First-principles data

[PET-OMat-S (machine-learned potential)] K2FeSe2 (space group Ibam): arithmetic mean of the Voigt and Reuss shear moduli = 9.64 GPa, E_Hill = 24.98 GPa, Hill-averaged Poisson ratio = 0.296, longitudinal sound speed in the polycrystalline material = 3.201 km/s, speed of sound (shear waves, polycrystal) = 1.724 km/s, Debye temperature from elastic constants = 184.6 K
[MACE-MPA-0 (machine-learned potential)] Fe5Pt4Co (space group Pmmm): arithmetic mean of the Voigt and Reuss shear moduli = 75.31 GPa, E_Hill = 200.5 GPa, Hill-averaged Poisson ratio = 0.331, longitudinal sound speed in the polycrystalline material = 4.670 km/s, speed of sound (shear waves, polycrystal) = 2.347 km/s, Debye temperature from elastic constants = 328.4 K
[PET-OMat-S (machine-learned potential)] MnFePdNi9 (space group P4mm): arithmetic mean of the Voigt and Reuss shear moduli = 87.00 GPa, E_Hill = 225.0 GPa, elastic stiffness constant C11 = 248.8 GPa, elastic stiffness constant C12 = 149.6 GPa, elastic stiffness constant C13 = 145.1 GPa, elastic stiffness constant C33 = 252.0 GPa
[MACE-MPA-0 (machine-learned potential)] Ta2CrGe3C6 (space group P3m1), on the lattice of Ta2TiGe3C6: arithmetic mean of the Voigt and Reuss shear moduli = 61.87 GPa, E_Hill = 162.4 GPa, elastic stiffness constant C11 = 246.9 GPa, elastic stiffness constant C12 = 78.68 GPa, elastic stiffness constant C13 = 102.6 GPa, elastic stiffness constant C33 = 236.0 GPa
[AM05+U] rubidium potassium zinc telluride (RbKZnTe) (space group F-43m): arithmetic mean of the Voigt and Reuss shear moduli = 8.03 GPa, E_Hill = 19.98 GPa, elastic stiffness constant C11 = 20.41 GPa, elastic stiffness constant C12 = 9.35 GPa, elastic stiffness constant C44 = 10.31 GPa
[PET-OMAD-S (machine-learned potential)] Sr4SSe3 (space group Cmmm), on the lattice of Ba4SSe3: arithmetic mean of the Voigt and Reuss shear moduli = 18.81 GPa, E_Hill = 44.41 GPa, Hill-averaged Poisson ratio = 0.180, longitudinal sound speed in the polycrystalline material = 3.595 km/s, speed of sound (shear waves, polycrystal) = 2.245 km/s, Debye temperature from elastic constants = 226.3 K
[MACE-MPA-0 (machine-learned potential)] hafnium iron nitride (Hf2FeN) (space group R3m): arithmetic mean of the Voigt and Reuss shear moduli = 62.44 GPa, E_Hill = 161.0 GPa, elastic stiffness constant C11 = 249.0 GPa, elastic stiffness constant C12 = 131.5 GPa, elastic stiffness constant C13 = 54.47 GPa, elastic stiffness constant C33 = 197.4 GPa
[SevenNet-l3i5+D3(BJ) (machine-learned potential)] C14Cl8S2 (space group P21/c): arithmetic mean of the Voigt and Reuss shear moduli = 5.48 GPa, E_Hill = 14.55 GPa, Hill-averaged Poisson ratio = 0.328
[rigid-ion Morse (force field)] barium aluminum titanium oxide (BaAl2TiO6) (space group R3), R3 order with 67% unlike pairs: arithmetic mean of the Voigt and Reuss shear moduli = 42.08 GPa, E_Hill = 110.2 GPa, highest Γ-point phonon frequency of the simulation cell = 814.1 cm⁻¹, energy difference ΔE with respect to the R-3 arrangement having 67% dissimilar-atom pairs = 9.434 meV/atom, Hill-averaged Poisson ratio = 0.309, longitudinal sound speed in the polycrystalline material = 6.137 km/s
[MACE-MPA-0 (machine-learned potential)] MgScInSiO6 (space group R3): arithmetic mean of the Voigt and Reuss shear moduli = 87.89 GPa, E_Hill = 220.7 GPa, elastic stiffness constant C11 = 317.1 GPa, elastic stiffness constant C12 = 128.6 GPa, elastic stiffness constant C13 = 70.92 GPa, elastic stiffness constant C33 = 218.2 GPa
[CHGNet 0.3.0 (machine-learned potential)] titanium tantalum oxide (TiTaO4) (space group C2/m): arithmetic mean of the Voigt and Reuss shear moduli = 24.61 GPa, E_Hill = 68.69 GPa, Hill-averaged Poisson ratio = 0.396, longitudinal sound speed in the polycrystalline material = 4.812 km/s, speed of sound (shear waves, polycrystal) = 2.001 km/s, Debye temperature from elastic constants = 285.3 K
[SevenNet-l3i5+D3(BJ) (machine-learned potential)] HfGeO4 (space group I-4m2): arithmetic mean of the Voigt and Reuss shear moduli = 55.01 GPa, E_Hill = 149.3 GPa, elastic stiffness constant C11 = 297.4 GPa, elastic stiffness constant C12 = 91.64 GPa, elastic stiffness constant C13 = 136.7 GPa, elastic stiffness constant C33 = 245.6 GPa
[r2SCAN meta-GGA] Sr2AuO2I (space group R-3m): arithmetic mean of the Voigt and Reuss shear moduli = 18.17 GPa, E_Hill = 48.52 GPa, elastic stiffness constant C11 = 81.54 GPa, elastic stiffness constant C12 = 40.83 GPa, elastic stiffness constant C13 = 28.71 GPa
[GAM] In4GaP4Sb (space group Imm2): arithmetic mean of the Voigt and Reuss shear moduli = 32.00 GPa, E_Hill = 79.75 GPa, Hill-averaged Poisson ratio = 0.246, hardness (Vickers, empirical estimate) = 4.833 GPa, longitudinal sound speed in the polycrystalline material = 4.484 km/s, speed of sound (shear waves, polycrystal) = 2.603 km/s
[PET-MAD-S 1.6 (machine-learned potential)] SrWF6 (space group C2/m) (remark: doubtful: it relaxed to a cell whose proportions differ from the given one's by over 8%): arithmetic mean of the Voigt and Reuss shear moduli = 23.69 GPa, E_Hill = 62.42 GPa, total energy with respect to the P312 structure = -21.28 meV/atom, Hill-averaged Poisson ratio = 0.318, longitudinal sound speed in the polycrystalline material = 3.952 km/s, speed of sound (shear waves, polycrystal) = 2.043 km/s
[MACE-MPA-0+D3(BJ) (machine-learned potential)] titanium nitride bromide (space group R-3m): arithmetic mean of the Voigt and Reuss shear moduli = 15.76 GPa, E_Hill = 42.83 GPa, elastic stiffness constant C11 = 127.5 GPa, elastic stiffness constant C12 = 60.86 GPa, elastic stiffness constant C13 = 17.88 GPa, elastic stiffness constant C33 = 59.84 GPa
[PET-OMat-S (machine-learned potential)] HfZrSbAs (space group P3m1): arithmetic mean of the Voigt and Reuss shear moduli = 57.05 GPa, E_Hill = 145.8 GPa, highest Γ-point phonon frequency of the simulation cell = 255.6 cm⁻¹, energy relative to the ordered P-6m2 structure = 0.472 meV/atom, Hill-averaged Poisson ratio = 0.278, longitudinal sound speed in the polycrystalline material = 4.621 km/s
[PET-MAD-S 1.6 (machine-learned potential)] Cs3RhCl6 (space group R-3): arithmetic mean of the Voigt and Reuss shear moduli = 3.97 GPa, E_Hill = 11.04 GPa, elastic stiffness constant C11 = 27.97 GPa, elastic stiffness constant C12 = 13.11 GPa, elastic stiffness constant C13 = 12.97 GPa, elastic stiffness constant C33 = 19.33 GPa
[PET-OMAD-S (machine-learned potential)] InAlAsSb (space group Pmc21), on the lattice of InAlPSb: arithmetic mean of the Voigt and Reuss shear moduli = 23.99 GPa, E_Hill = 64.31 GPa, Hill-averaged Poisson ratio = 0.341, longitudinal sound speed in the polycrystalline material = 4.348 km/s, speed of sound (shear waves, polycrystal) = 2.138 km/s, Debye temperature from elastic constants = 238.9 K
[MACE-MPA-0 (machine-learned potential)] zirconium aluminum boride (Zr2AlB) (space group R-3m): arithmetic mean of the Voigt and Reuss shear moduli = 44.32 GPa, E_Hill = 117.0 GPa, elastic stiffness constant C11 = 182.0 GPa, elastic stiffness constant C12 = 77.16 GPa, elastic stiffness constant C13 = 78.86 GPa, elastic stiffness constant C33 = 144.2 GPa
[PET-OMAD-S (machine-learned potential)] SnGe12Si (space group R3m): arithmetic mean of the Voigt and Reuss shear moduli = 35.85 GPa, E_Hill = 90.03 GPa, elastic stiffness constant C11 = 114.6 GPa, elastic stiffness constant C12 = 36.82 GPa, elastic stiffness constant C13 = 31.06 GPa, elastic stiffness constant C33 = 125.4 GPa
[r2SCAN meta-GGA] TiFe2Si (space group Fm-3m), on the lattice of TiFe2Ge: arithmetic mean of the Voigt and Reuss shear moduli = 148.4 GPa, E_Hill = 358.1 GPa, elastic stiffness constant C11 = 414.8 GPa, elastic stiffness constant C12 = 97.60 GPa, elastic stiffness constant C44 = 142.0 GPa
[MACE-MPA-0 (machine-learned potential)] Ba-Pd compound Ba4Pd (space group Pm-3m), on the lattice of Ba4Ni: arithmetic mean of the Voigt and Reuss shear moduli = 7.25 GPa, E_Hill = 19.15 GPa, elastic stiffness constant C11 = 31.76 GPa, elastic stiffness constant C12 = 10.82 GPa, elastic stiffness constant C44 = 5.65 GPa, Hill-averaged Poisson ratio = 0.321
[PET-OMAD-S (machine-learned potential)] Ga2Al2BSb5 (space group R3m): arithmetic mean of the Voigt and Reuss shear moduli = 29.06 GPa, E_Hill = 74.10 GPa, elastic stiffness constant C11 = 94.69 GPa, elastic stiffness constant C12 = 33.30 GPa, elastic stiffness constant C13 = 31.53 GPa, elastic stiffness constant C33 = 113.3 GPa
[r2SCAN meta-GGA] potassium fluorozirconate (space group P-62m), on the lattice of K2UF6: arithmetic mean of the Voigt and Reuss shear moduli = 19.01 GPa, E_Hill = 47.67 GPa, elastic stiffness constant C11 = 64.10 GPa, elastic stiffness constant C12 = 27.93 GPa, elastic stiffness constant C13 = 4.88 GPa
[r2SCAN meta-GGA] V-Cr-Pt compound VCrPt6 (space group P-6m2): arithmetic mean of the Voigt and Reuss shear moduli = 77.52 GPa, E_Hill = 210.6 GPa, elastic stiffness constant C11 = 392.2 GPa, elastic stiffness constant C12 = 185.9 GPa, elastic stiffness constant C13 = 182.6 GPa, elastic stiffness constant C33 = 349.8 GPa
[EAM (force field)] ZrPtAu7 (space group Imm2): arithmetic mean of the Voigt and Reuss shear moduli = 20.01 GPa, E_Hill = 57.42 GPa, Hill-averaged Poisson ratio = 0.435, longitudinal sound speed in the polycrystalline material = 3.162 km/s, speed of sound (shear waves, polycrystal) = 1.075 km/s, Debye temperature from elastic constants = 139.6 K
[vdW-DF2] cadmium gallium bismuth oxide (Cd2GaBiO6) (space group R3): arithmetic mean of the Voigt and Reuss shear moduli = 46.80 GPa, E_Hill = 122.8 GPa, elastic stiffness constant C11 = 207.6 GPa, elastic stiffness constant C12 = 100.3 GPa, elastic stiffness constant C13 = 64.51 GPa, elastic stiffness constant C33 = 140.5 GPa
[r2SCAN meta-GGA] CdHg2S2Se (space group R3m): arithmetic mean of the Voigt and Reuss shear moduli = 14.60 GPa, E_Hill = 40.28 GPa, elastic stiffness constant C11 = 77.56 GPa, elastic stiffness constant C12 = 48.27 GPa, elastic stiffness constant C13 = 40.08 GPa, elastic stiffness constant C33 = 87.55 GPa
[MACE-MPA-0 (machine-learned potential)] Ta-Ni compound Ta3Ni (space group Pm-3n): arithmetic mean of the Voigt and Reuss shear moduli = 84.74 GPa, E_Hill = 218.5 GPa, elastic stiffness constant C11 = 327.3 GPa, elastic stiffness constant C12 = 95.34 GPa, elastic stiffness constant C44 = 68.56 GPa, Hill-averaged Poisson ratio = 0.289
[PET-MAD-S 1.6 (machine-learned potential)] W-Rh compound WRh3 (space group P63/mmc): arithmetic mean of the Voigt and Reuss shear moduli = 124.8 GPa, E_Hill = 320.2 GPa, elastic stiffness constant C11 = 407.6 GPa, elastic stiffness constant C12 = 144.0 GPa, elastic stiffness constant C13 = 159.6 GPa, elastic stiffness constant C33 = 476.5 GPa
[MACE-MPA-0 (machine-learned potential)] Yb-Mn-Sn compound YbMn2Sn2 (space group I4/mmm) (remark: not the ground state): arithmetic mean of the Voigt and Reuss shear moduli = 20.33 GPa, E_Hill = 51.37 GPa, elastic stiffness constant C11 = 43.78 GPa, elastic stiffness constant C12 = 27.80 GPa, elastic stiffness constant C13 = 24.81 GPa, elastic stiffness constant C33 = 99.07 GPa